compound  space group  case  method  remark  result
surface step SiH2OC(CF3)(CHC(CF3)(O))* → SiHOC(CF3)(CHC(CF3)(O))* + H* on the Ir(111) surface  -  -  r2SCAN+rVV10//rev-vdW-DF2  not checked against measurements; a pose with a barely broken bond is lower  reaction energy (each species adsorbed separately) -1.15 eV
hydroxylated monoclinic ZrO2(-111), with 4.5 bridging OH per nm²  -  reaction O-H* + MoOF4 → O-MoF4(OH)*, 1.33 nm² cell, gas at 10 Pa  transition-state theory on r2SCAN+rVV10  this method missed its lab check on sticking probabilities; includes a rearrangement of the surface; other bonds change too; the product can fall back, so it assumes a further step that takes 1 s; with estimated vibrations  log10 of the net rate per site in s⁻¹, ignoring competing reactions (150 °C) -4.4; log10 of the net rate per site in s⁻¹, ignoring competing reactions (250 °C) -2.4; log10 of the net rate per site in s⁻¹, ignoring competing reactions (350 °C) -2.0; log10 of the net rate per site in s⁻¹, ignoring competing reactions (450 °C) -1.8
reaction Ru(chd)(CO)* → Ru(chd)* + CO* on Ru(0001)  -  chd: 1,3-cyclohexadiene  rev-vdW-DF2  this method puts whole depositions too far uphill  reaction energy (each species adsorbed separately) 0.06 eV
surface-chlorinated monoclinic HfO2(-111) (Cl coverage: 9.2 atoms/nm²)  -  reaction Hf* + 4 Cl* + 2 pyridine(g) → Hf vacancy + HfCl4(py)2(g) (py = pyridine) at a top Hf atom (originally bonded to 4 O and 3 Cl), periodic surface cell, 1.31 nm² in area  HSE06-D3(BJ)//r2SCAN+rVV10  not checked against measurements; includes the strain of a crowded layer; may include a rearrangement of the surface  overall reaction energy per atom removed -0.19 eV
bixbyite In2O3  Ia-3  fluorine–hydrogen defect pair (F_i–H_i), ground-state configuration in each charge state  HSE06 hybrid DFT  not checked against measurements  relaxation volume (charge +1, Fermi level at the valence band top) 10.8 Å³; relaxation volume (charge +1, Fermi level at the conduction band bottom) 16.7 Å³
low-density a-InGaZnO4 (ρ = 5.24 g/cm³)  -  O atom (bonded to 1 Ga and 2 Zn; 3.68 Å from the defect) at an O vacancy (charge 0; the missing O was bonded to 2 In and 2 Zn; nearest metals In at 1.8 Å, In at 2.2 Å, Zn at 2.5 Å and Zn at 2.6 Å)  r2SCAN meta-GGA  such values missed their lab check; a learned potential made the glass  quadrupole coupling C_Q of ¹⁷O 5.12 MHz; field-gradient asymmetry η 0.20
clean (110) surface of molybdenum  -  reaction MoCl5 → MoCl4* + Cl* at a full inhibitor layer of butanal (bound by butanal → C4H7O* + ½ H2; 5.9 per nm²), 1.54 nm² supercell, gas pressure 10 Pa  transition-state theory on r2SCAN+rVV10  not checked against measurements; each molecule is taken to wait as the bound ion; from a constrained structure, not a true saddle; other bonds change too; the adsorbed precursor is ionized, so this holds only at about one per cell; the inhibitors move aside, over an unknown barrier; the product can fall back, so it assumes a further step that takes 1 s; the rate leaves out the wait in a deeper state, so may be far too fast; the top may be a constrained point on the way into the layer; with estimated vibrations  log10 of the net rate per site in s⁻¹, ignoring competing reactions (250 °C) -1.7; log10 of the net rate per site in s⁻¹, ignoring competing reactions (400 °C) -2.8; log10 of the net rate per site in s⁻¹, ignoring competing reactions (550 °C) -4.8
Ni at the Σ5 (310)[001] symmetric tilt grain boundary in fcc Rh  -  substituting for Rh, 4.38 solute atoms per nm²  r2SCAN meta-GGA  -  shortest Ni-Rh distance 2.35 Å; Bader charge of the Ni solute 0.21 e; expansion normal to the boundary, relative to the clean one -0.13 Å
freestanding (112)-oriented tetragonal Hf0.5Zr0.5O2 (P42/nmc) thin film with a thickness of 8 cation layers  -  indexing cell 3.6 × 3.6 × 5.2 Å, alternate-plane Hf/Zr order, adsorbate per face: 1 O as peroxide per 37 Å²  r2SCAN on r2SCAN+rVV10 geometries  not checked against measurements; rough, as the bare film leaves this phase  energy change from the bare film (per O added as a peroxide, taking up O2, negative if favorable) -0.078 eV
HF-mediated Si–O bond scission in the SiO2 model cluster Si(OH)3-OSiH3 in water  -  1 M etchant, 2 more waters treated explicitly, associative channel  PBE0-D3(BJ)/SMD//B3LYP-D4  this method missed its lab check  Gibbs energy barrier at 25 °C (largest rise from the reactants or any minimum reached first) 63.3 kJ/mol; log10 of the Eyring rate per bond in s⁻¹ (25 °C, 1 mol/L of etchant) 1.7
amorphous SiO2 with 1.4 free OH per nm²  -  one impact of a neutral 25 eV Ar atom, incident along the normal, aimed at a point 0.1 Å from the middle of the widest gap between the top atoms, on a line that passes 0.78 Å from O 3.4 Å below the top and 1.48 Å from Si 3.7 Å below the top, slab at 0 K, depths below the host's highest atom, negative above it  r2SCAN molecular dynamics  the total energy wasn't well conserved; one trajectory, not a mean; a learned potential made the glass  gain in potential energy (at 1.2 fs) -0.03 eV; gain in potential energy (at 7.1 fs) 0.02 eV; gain in potential energy (at 13 fs) 0.36 eV; gain in potential energy (at 19.1 fs) 2.15 eV; gain in potential energy (at 25.6 fs) 7.47 eV; gain in potential energy (at 27.1 fs) 8.15 eV
P63mc GaN containing 2.7×10²¹ cm⁻³ of Ge_N substitutional defects (6.25% of N sites)  -  periodically doped with neutral impurities, r2SCAN cell parameters from before doping, excluding SOC  TASK on r2SCAN geometries  not checked against measurements; the valence band edge is ill-defined  calculated mean energy of the second-lowest majority-spin impurity band in the gap (above the valence band edge) 0.92 eV; calculated bottom of the second-lowest majority-spin impurity band in the gap (above the valence band edge) 0.63 eV; calculated top of the second-lowest majority-spin impurity band in the gap (above the valence band edge) 2.01 eV; filling of the second-lowest majority-spin impurity band in the gap 97 %; share on Ge of the second-lowest majority-spin impurity band in the gap 31 %; share on Ge's neighbors of the second-lowest majority-spin impurity band in the gap 25 %
the reaction SiH2Cl* → SiH2* + Cl* on Co/Si-terminated CoSi2(110)  -  -  harmonic transition-state theory on r2SCAN+rVV10//rev-vdW-DF2  the same calculation in rev-vdW-DF2 missed its lab check on barriers  log10 of the forward rate constant in s⁻¹ (200 °C) 6.7; log10 of the forward rate constant in s⁻¹ (300 °C) 7.8; log10 of the forward rate constant in s⁻¹ (400 °C) 8.6; log10 of the backward rate constant in s⁻¹ (300 °C, per site at unit coverages) 7.1
gaseous Zn(OiPr)  -  name: isopropoxozinc  ωB97X-D3(BJ)  -  Hirshfeld charge on the Zn atom 0.35 e; Hirshfeld charge on the isopropoxo ligand -0.35 e; Hirshfeld spin population on the Zn atom 0.85; Hirshfeld spin population on the isopropoxo ligand 0.15
the aqueous cleavage of the Zn-O bond of Zn(OH)(H2O)2-OSn(OH)3 (a cluster model of an oxide of In, Ga, Zn or Sn, such as IGZO or ITO) by HF with H3O⁺  -  3 further explicit waters, etchant at 1 mol/L, its parts already together, a path on which the metal first binds the new group  r2SCAN-D4/SMD//B3LYP-D4  this method missed its lab check; the change with temperature is unreliable; the metal has fewer neighbors than in many solids, so may react far more easily than its film; the metal may hold too few waters; ωB97M-V's barriers on metals are below measured ones; forms with a further bridge, which can be much lower, were left out  log10 of the Eyring rate per bond in s⁻¹ (80 °C, 1 mol/L of preassociated etchant) 9.4
isolated neutral Cr–Ta diatomic system  -  lowest state found, repulsive part of V(R), classical collision of moving Cr with stationary Ta, lab-frame projectile energy  scalar-relativistic r2SCAN  not checked against measurements  nuclear stopping cross section (at 129 eV) 169 eV Å²; nuclear stopping cross section (at 386 eV) 339 eV Å²; nuclear stopping cross section (at 1287 eV) 665 eV Å²; nuclear stopping cross section (at 3862 eV) 1090 eV Å²
the gas-phase reaction Ga(vinyl)3 → Ga(vinyl)2 + vinyl  -  -  a collision-limit estimate on r2SCAN-D4//PBE0-D3(BJ)  not checked against measurements  log10 of an upper bound on the high-pressure rate constant in s⁻¹ (200 °C) -17.0; log10 of an upper bound on the high-pressure rate constant in s⁻¹ (300 °C) -10.7; log10 of an upper bound on the high-pressure rate constant in s⁻¹ (400 °C) -6.2
Al(acac)(CH3) on the Al/Ir-terminated IrAl(110) surface  -  acac: acetylacetonate  r2SCAN+rVV10//rev-vdW-DF2  the same calculation in rev-vdW-DF2 missed its lab check  formation energy (against Al(s), CH4(g), H2O(g) and H2(g)) 2.10 eV
α-Al2O3(0001) (hydroxylated, bridging OH: 15.3 nm⁻²)  -  band of the bend of OH bonded to two Al (mixed with the bend of OH bonded to two Al and Hf; the highest in wavenumber of 4 such; one mode per cell) at the reacting site after the step O-H* + Hf(MeCp)2Me(OMe) → O-Hf(MeCp)2(OMe)* + CH4, computational cell 1.4 nm² in area  DFT (PBEsol)  not checked against measurements; the product may have lower forms; rough, from few k-points  infrared intensity (per cell, summed over both in-plane directions) 93 km/mol
atomic Cl adsorbed on N-terminated ε-TaN(10-11)  -  -  rev-vdW-DF2  -  shortest bond from adsorbate Cl to surface Ta 2.46 Å
SiH2(NEt2)2 adsorbed on bare Cu(111)  -  molecular adsorption, coverage 0.67 nm⁻²  vdW-DF2  the same calculation in r2SCAN+rVV10 missed its lab check  adsorption energy (negative if bound) -0.66 eV
the aqueous cleavage of the Ge-Ge bond of GeF3-GeH3 (a cluster model of germanium) by OH⁻  -  3 further explicit waters, etchant at 1 mol/L, associative path  ωB97M-V/C-PCM//B3LYP-D4  this method missed its lab check; no saddle was found, so a constrained structure stands in for it  Gibbs energy of the first transition state relative to the separated reactants (Ge-O forms and H transfer, 25 °C) 39.3 kJ/mol
selenium-doped InAs (F-43m) with a dopant concentration of 6.6×10²⁰ atoms/cm³ (3.7% of the arsenic replaced)  -  without spin-orbit coupling, r2SCAN+rVV10 cell size and shape kept as before doping, periodically spaced neutral dopants  LAK on r2SCAN geometries  the same calculation in HSE06 missed its lab check; the sampled k-points may miss some valleys  Fermi level above the valence band edge 1.786 eV; rise of the absorption edge 1.317 eV; optical effective mass of the electrons 0.258 m_e; unscreened plasma energy 1.88 eV
a Si dangling bond (backed by three C) near the interface of SiO2 on the polar faces of 4H-SiC (model 3)  -  0.6 Å into the 4H-SiC from interface 1, the Si face, (0001), of 4H-SiC against SiO2, total charge 0, reaction: Si• + H2 → Si-H + H  r2SCAN+rVV10  one path at one site in one model; the released atom ends up bonded, not free; the same calculation in HSE06 missed its lab check  energy of the transition state relative to the neutral dangling bond alone and H2 in the gas 0.48 eV; energy of the final state relative to the neutral dangling bond alone and H2 in the gas -1.65 eV; reaction energy from separated reactants to separated products 0.74 eV